Q: What does DFT-r2SCAN give for Cr<sub>La</sub> in hexagonal La<sub>2</sub>O<sub>3</sub> (No. 164) (total magnetic moment 1 μB for q = +4 and 0 μB for q = +3) (remark: one charge would lose its carrier to a band; the host also self-traps holes; such energies were too low in their lab check)?
A: The vertical photoionisation energy for hole release from charge state +4 is 0.45 eV.

Q: What does HISS give for an O<sub>i</sub>-O<sub>N</sub> pair in beta-Si<sub>3</sub>N<sub>4</sub> (N sublattice position coordinated by 3 Si atoms, mean separation 1.74 Å, total spin magnetization 1 μB (charge state -2), 0 μB (charge state -3)) (remark: one charge is never the lowest (negative U); such values missed their lab check)?
A: The vertical optical transition energy for electron ionization at q = -3 is 3.41 eV and the E<sub>em</sub>^vert (h⁺ capture, initial q = -3) is 3.22 eV.